According to vdW-DF-cx, InGaS2 (space group P63mc) has a hole mass (harmonic mean over directions) of 0.322 m_e.
According to PBEsol+D3(BJ), beta-Si3N4 (space group P6_3/m) (-3% uniaxial strain along [1-100]) has a hole mass (harmonic mean over directions) of 0.982 m_e, an energy relative to the unstrained cell of 8.978 meV/atom and a uniaxial stress, positive in tension of -8.861 GPa.
According to PBEsol, LiLu4ScS8 (space group F-43m) has a hole mass (harmonic mean over directions) of 0.668 m_e.
At the PBE level, H-LaBO3 (space group P2_1/m) shows a hole mass (harmonic mean over directions) of 1.431 m_e.
According to GLLB-SC, hexagonal ordered Cd0.5Zn0.5S (space group P6_3mc) (-2% biaxial strain in the (10-10) plane) has a hole mass (harmonic mean over directions) of 0.517 m_e.
At the MS2 level, monoclinic ordered CsAl0.5Ga0.5S2 (space group C2) shows a hole mass (harmonic mean over directions) of 2.200 m_e.
At the r2SCAN level, orthorhombic Ba3HfTi2O9 (space group Pmm2) (+1.6% uniaxial strain along [010], other dimensions held) (remark: doubtful) shows a hole mass (harmonic mean over directions) of 1.309 m_e.
According to PBE, monoclinic GdInGa2O6 (space group Cm) (remark: doubtful) has a hole mass (harmonic mean over directions) of 2.505 m_e.
At the PBE level, M'-YTaO4 (space group P2/c) (+1.6% uniaxial strain along [100]) shows a hole mass (harmonic mean over directions) of 2.086 m_e, an energy relative to the unstrained cell of 2.147 meV/atom and a uniaxial stress, positive in tension of 3.584 GPa.
According to PBEsol, rhombohedral ordered ScIn0.5Ga0.5O3 (space group R3) (+3% uniaxial strain along [1-100]) (remark: doubtful) has a hole mass (harmonic mean over directions) of 1.890 m_e.
At the PBE level, tetragonal ordered LiTa0.5Nb0.5O3 (space group P4/m) (remark: doubtful) shows a hole mass (harmonic mean over directions) of 1.806 m_e.
According to LDA, hexagonal LiZnSb (space group P6_3mc) (-2.4% uniaxial strain along [010]) has a hole mass (harmonic mean over directions) of 0.444 m_e, an energy relative to the unstrained cell of 3.123 meV/atom and a uniaxial stress, positive in tension of -2.107 GPa.
According to PBE, Pb2HfZrO6 (space group Pmm2) (remark: doubtful) has a hole mass (harmonic mean over directions) of 0.578 m_e.
At the PBE+U level, tetragonal LiCa2LaTi4O12 (space group I4/mmm) (at 4 GPa) (remark: doubtful) shows a hole mass (harmonic mean over directions) of 1.929 m_e.
At the PBE level, tetragonal Pb2ScTaO6 (space group P4/mmm) (remark: doubtful) shows a hole mass (harmonic mean over directions) of 0.516 m_e.
According to r2SCAN, antifluorite K2Se (+1.5% biaxial strain in the (001) plane) (remark: doubtful) has a hole mass (harmonic mean over directions) of 3.123 m_e.
According to PBEsol, cubic ordered Rb0.5Li0.5TaO3 (space group Fm-3m) (at 5 GPa) (remark: doubtful) has a hole mass (harmonic mean over directions) of 1.500 m_e.
According to PBEsol, tetragonal B3P2As (space group I-4m2) (-1% uniaxial strain along [100]) has a hole mass (harmonic mean over directions) of 0.259 m_e, an energy relative to the unstrained cell of 1.422 meV/atom and a uniaxial stress, positive in tension of -3.662 GPa.
According to PBEsol, beta-quartz SiO2 (+1.2% shear strain between [0001] and [11-20]) (remark: doubtful) has a hole mass (harmonic mean over directions) of 2.401 m_e.
According to PBE, monoclinic ordered Cd0.75Hg0.25Te (space group Pm) (-1.5% uniaxial strain along [010]) (remark: doubtful: the gap is so narrow that the bands may be inverted) has a hole mass (harmonic mean over directions) of 0.071 m_e.
At the r2SCAN level, trigonal Ba3SiSe (space group P3m1) shows a hole mass (harmonic mean over directions) of 0.738 m_e.
At the PBE+D3(BJ) level, hexagonal AlB5N6 (space group P-62m) (-3% uniaxial strain along [1-100]) shows a hole mass (harmonic mean over directions) of 1.076 m_e, an energy relative to the unstrained cell of 18.66 meV/atom and a uniaxial stress, positive in tension of -21.10 GPa.
According to r2SCAN, monoclinic ordered W0.5Mo0.5STe (space group Cm) has a hole mass (harmonic mean over directions) of 1.351 m_e.
According to PBE, Ga4P2AsSb (space group Pmm2) (remark: doubtful: the gap is so narrow that the bands may be inverted) has a hole mass (harmonic mean over directions) of 0.072 m_e.